Computed values

HSE06 run on aluminum nitride, O dopant on a N site paired with a Zn dopant on an Al site, charge +1, spin 1/2, about Cs symmetry, nucleus: Al with 4 N at 1.87 to 1.91 Å, 1.91 Å from the atom with the most spin, mean of 2 alike (remark: the isotropic part lacks core polarization) finished: smallest-magnitude principal value of the ²⁷Al hyperfine tensor = -20.3 MHz, intermediate-magnitude principal component of A(²⁷Al) = -22.5 MHz, ²⁷Al principal hyperfine constant A_ii (largest in magnitude) = -23.0 MHz
HSE06 run on α-alumina, C dopant on an O site paired with a La dopant on an Al site, charge +1, spin 1/2, about C1 symmetry, nucleus: Al with 6 O at 1.83 to 2.03 Å, 2.53 Å from the atom with the most spin (remark: this charge is never the stable one; the isotropic part lacks core polarization) finished: smallest-magnitude principal value of the ²⁷Al hyperfine tensor = 15.4 MHz, intermediate-magnitude principal component of A(²⁷Al) = 16.1 MHz, ²⁷Al principal hyperfine constant A_ii (largest in magnitude) = 20.0 MHz